{"formula": "Sr₅Sb₃F", "sg": "I4/mcm", "case": "(112)-oriented surface, terminated by a half layer of Sr₂F₂, with Sr beneath, from the bulk band edges", "xc": "hybrid DFT (HSE06)", "ionization energy [eV]": 2.57}
{"formula": "chalcopyrite BeSnP₂", "case": "carbon incorporated on the phosphorus sublattice, in the growth that favours it most", "xc": "r2SCAN with HSE06 band edges", "formation energy with Fermi level in mid gap [eV]": 2.25}
{"formula": "M-YTaO4", "sg": "C2/c", "case": "interstitial Y, in the growth that favours it most", "xc": "r2SCAN with HSE06 band edges", "formation energy with Fermi level in mid gap [eV]": 2.51}
{"formula": "Ca₄Al₂Si₂O₁₁", "sg": "C2", "case": "titanium incorporated on the aluminum sublattice", "xc": "DD-RSH-CAM", "transition level above valence band (+1/0) [eV]": 4.47, "transition level below conduction band (+1/0) [eV]": 3.91, "transition level above valence band (0/-1) [eV]": 6.86, "transition level below conduction band (0/-1) [eV]": 1.52, "transition level above valence band (-1/-3) [eV]": 7.80, "transition level below conduction band (-1/-3) [eV]": 0.58}